r2SCAN molecular dynamics gives the As primary knock-on atom (PKA) in ordered In$_{0.5}$Ga$_{0.5}$As (CuAu-type ordered zinc blende, 2 Ga + 2 In nearest neighbours, 144-atom supercell, 0 K, PKA along [-1 0.89 0.53], 12° from the nearest bond, impact parameter 0.5 Å to the Ga atom 2.4 Å ahead along the path, single trajectory at E$_{PKA}$ = 10.9 eV) a number of surviving As vacancies of 0.00, a number of surviving Ga vacancies of 1, a number of surviving In vacancies of 0.00, a number of surviving interstitials, off-site atoms and antisites of 1, a number of same-species replacements of 0.00 and a distance between the initial and final positions of the primary knock-on atom (PKA) of 0.2 Å.